Computed values

Within HSEsol, Y4N2Te3(010) surface [C2/m] (4.0 Å film) is found to have a valence band maximum below the vacuum level of 6.1 eV.

AuCuSnBi(11-20) surface [P3m1] (8.7 Å film) was studied in DFT-LDA, where its mean density of states in a window of roughly ±0.2 eV centred on E_F equals 0.453 states/eV per atom.

Ba2Cu2BiS5 [C2/m] was studied in EV93, where its mean density of states in a window of roughly ±0.2 eV centred on E_F equals 0.543 states/eV per atom.

Hf5VAg4 [Cmmm] was studied in MACE-MPA-0 (machine-learned potential) (remark: doubtful: the cell and its end members may not have kept one structure), where its V3Ag2–Hf3Ag2 mixing energy (I4/mmm endmembers as reference) equals 11.12 meV per atom.

Within GGA-PBEsol, Mn2Fe3Co6Ge [Immm] is found to have a mean density of states in a window of roughly ±0.4 eV centred on E_F of 0.634 states/eV per atom, a spin polarisation near the Fermi level of -2.12 %, a largest atomic spin magnetic moment of 3.056 Bohr magnetons and a Mn5Co6Ge–Fe5Co6Ge mixing energy (Immm endmembers as reference) of 3.415 meV per atom.

Within r2SCAN meta-GGA, Au2InSbO4 [P2/m] is found to have a ρ of 9.054 g/cm3, a mean nearest-neighbor separation of 2.090 angstrom, a mean nearest-neighbour (NN) distance of indium for a coordination number of 6 of 2.201 angstrom and a mean nearest-neighbour (NN) distance of antimony for a coordination number of 6 of 2.302 angstrom.

Within r2SCAN meta-GGA, a sulfur-for-oxygen substitution (S_O) (2-fold site) in Ni2V2O7 (nickel(II) pyrovanadate) [C2/m] (1 in 21) (remark: doubtful: the cells may differ in a second way, such as a distortion that only some of them made, so their differences needn't come from the stated change) is found to have an average of the 2 shortest interatomic distances from the doping site of 2.317 angstrom.

Ba substituting for Ca in CaF2 [Pnma] (1 in 8) was studied in r2SCAN meta-GGA, where its substitution energy E_sub equals 0.8 eV.